Simulation summary

Within PBEsol, Cs2Se (Pnma) (started as P21/c) is found to have an energy relative to the Fdd2 structure of -63.49 meV/atom.
Within LDA, cristobalite-like GeSe2 (I-42d) (remark: doubtful: it includes the strain energy of another functional's geometry) is found to have an energy relative to the Fdd2 structure of -10.51 meV/atom.